Calculated properties

elementary step CH₃CO* → CH₃* + CO* on Ru(0001) at an O precoverage of 13.8 nm⁻², in-plane cell area 1.02 nm²; harmonic transition-state theory on rev-vdW-DF2 (remark: this method missed its lab check on clean surfaces' barriers; the layer rearranges into a higher form than its reference, and a lower one may exist); log10 of the forward rate constant in s⁻¹ (200 °C): -0.3; log10 of the forward rate constant in s⁻¹ (300 °C): 2.0; log10 of the forward rate constant in s⁻¹ (400 °C): 3.5; log10 of the backward rate constant in s⁻¹ (300 °C, per site at unit coverages): 5.9